Simulation summary

| formula | symmetry | case | method | ΔE_sub [eV] |
|---|---|---|---|---|
| hexagonal Sr4Pd5Zn3 | P-6m2, #187 | substitutional Mg on the Zn site (site 2 of 2), site fraction 1/9 | DFT (PBEsol) | 0.27 |